Computed values

compound  symmetry  case  theory  remark  result
ZrO2  Pca21  interstitial Mg  DD-RSH-CAM  -  shortest Mg–O separation, defect charge +2 1.91 Å; shortest Mg–O separation, defect charge 0 1.92 Å
cubic Sc2O3  Ia-3  Mg on Sc's site, on the 24d site with 6 O neighbours at a mean 2.12 Å  r²SCAN  -  shortest Mg–O separation, defect charge +1 2.04 Å; displacement of Mg from the lattice site in charge state +1 0.21 Å; shortest Mg–O separation, defect charge 0 1.98 Å; displacement of Mg from the lattice site in charge state 0 0.14 Å; shortest Mg–O separation, defect charge -1 2.05 Å; displacement of Mg from the lattice site in charge state -1 0.03 Å
HfZrO4  P-1  Mg on Zr's site, an ordered alloy  HSE  -  shortest Mg–O separation, defect charge -2 2.03 Å; displacement of Mg from the lattice site in charge state -2 0.09 Å
wurtzite BeO  -  interstitial Mg atom  r²SCAN  this charge state isn't settled  shortest Mg–O separation, defect charge -4 1.85 Å
α-TeO₂  P4₁2₁2  Mg replacing Te  HSE  -  shortest Mg–O separation, defect charge 0 1.97 Å; displacement of Mg from the lattice site in charge state 0 0.27 Å; shortest Mg–O separation, defect charge -2 1.93 Å; displacement of Mg from the lattice site in charge state -2 0.24 Å
ferroelectric LiNbO₃  -  Mg replacing Li  r²SCAN  this charge state isn't settled  shortest Mg–O separation, defect charge 0 2.01 Å; displacement of Mg from the lattice site in charge state 0 0.05 Å
ZnO  -  Mg replacing Zn  DD-RSH-CAM  -  shortest Mg–O separation, defect charge +2 1.88 Å; displacement of Mg from the lattice site in charge state +2 0.49 Å; shortest Mg–O separation, defect charge 0 1.95 Å; displacement of Mg from the lattice site in charge state 0 0.01 Å
C-type Y₂O₃  -  Mg replacing Y, substitutional on Wyckoff letter d (multiplicity 24), surrounded by 6 oxygen atoms averaging 2.28 Å away  DD-RSH-CAM  -  shortest Mg–O separation, defect charge +3 2.01 Å; displacement of Mg from the lattice site in charge state +3 0.48 Å; shortest Mg–O separation, defect charge +2 2.01 Å; displacement of Mg from the lattice site in charge state +2 0.53 Å; shortest Mg–O separation, defect charge +1 2.11 Å; displacement of Mg from the lattice site in charge state +1 0.25 Å
quartz (SiO₂)  P3₂21  Mg replacing Si  HSE  this charge state isn't settled  shortest Mg–O separation, defect charge +3 1.96 Å; displacement of Mg from the lattice site in charge state +3 2.26 Å; shortest Mg–O separation, defect charge +1 1.88 Å; displacement of Mg from the lattice site in charge state +1 0.24 Å; shortest Mg–O separation, defect charge -1 1.84 Å; displacement of Mg from the lattice site in charge state -1 0.37 Å
zircon (ZrSiO₄)  -  Mg replacing Zr  HSE  this charge state isn't settled  shortest Mg–O separation, defect charge +2 1.87 Å; displacement of Mg from the lattice site in charge state +2 0.51 Å; shortest Mg–O separation, defect charge +1 1.88 Å; displacement of Mg from the lattice site in charge state +1 0.38 Å; shortest Mg–O separation, defect charge 0 2.01 Å; displacement of Mg from the lattice site in charge state 0 0.32 Å
WO3  P21/c  Mg on W's site  DD-RSH-CAM  this charge state isn't settled  shortest Mg–O separation, defect charge -1 1.89 Å; displacement of Mg from the lattice site in charge state -1 0.47 Å; shortest Mg–O separation, defect charge -4 1.97 Å; displacement of Mg from the lattice site in charge state -4 0.09 Å
B-Ta2O5  C2/c  Mg on Ta's site  HSE  this charge state isn't settled  shortest Mg–O separation, defect charge +1 2.00 Å; displacement of Mg from the lattice site in charge state +1 0.31 Å; shortest Mg–O separation, defect charge 0 2.00 Å; displacement of Mg from the lattice site in charge state 0 0.38 Å; shortest Mg–O separation, defect charge -3 1.96 Å; displacement of Mg from the lattice site in charge state -3 0.07 Å